* Sr2PtAs2 (C2/m): DFT (PBEsol) room-temperature resistivity 91.6 uOhm cm
* V3N2 (vanadium nitride) (R-3c, #167): r2SCAN meta-GGA room-temperature resistivity 54.4 uOhm cm
* La-Pd-Al compound La2Pd3Al2 (Cmcm, #63): r2SCAN meta-GGA room-temperature resistivity 53.0 uOhm cm
* Ti3ON (R3c, #161): r2SCAN meta-GGA room-temperature resistivity 72.9 uOhm cm
* Ti6C5 (titanium carbide) (C2/m, #12): r2SCAN meta-GGA room-temperature resistivity 16.2 uOhm cm
* Li-Ba-Rh compound LiBa2Rh (R3m, #160): DFT (PBEsol) room-temperature resistivity 63.9 uOhm cm
* W-Ru compound WRu3 (P6_3/mmc, #194): DFT (PBEsol) room-temperature resistivity 23.0 uOhm cm
* Nb6AlC4 (niobium aluminum carbide) (Cmcm, #63): r2SCAN meta-GGA room-temperature resistivity 56.3 uOhm cm
* Ca2Er3Te6 (calcium erbium telluride) (C2/m, #12): DFT (PBEsol) room-temperature resistivity 33.5 uOhm cm
* Ti-Mo-Tc compound TiMoTc2 (Fm-3m, #225): DFT (PBEsol) room-temperature resistivity 10.5 uOhm cm
* CaNiGe2 (calcium nickel germanide) (Cmcm, #63): r2SCAN meta-GGA room-temperature resistivity 21.9 uOhm cm
* Sc2IrIn (Fm-3m): r2SCAN meta-GGA room-temperature resistivity 48.2 uOhm cm
* Sr-Hg-In compound SrHg2In2 (I4/mmm, #139): r2SCAN meta-GGA room-temperature resistivity 20.6 uOhm cm
* Sc3SbTe2 (P-3m1, #164): r2SCAN meta-GGA room-temperature resistivity 42.3 uOhm cm
* HfTi4N4 (hafnium titanium nitride) (I4/m, #87): r2SCAN meta-GGA room-temperature resistivity 41.0 uOhm cm
* ScCoNiSi3 (scandium cobalt nickel silicide) (I4/mmm, #139): DFT (PBEsol) room-temperature resistivity 36.0 uOhm cm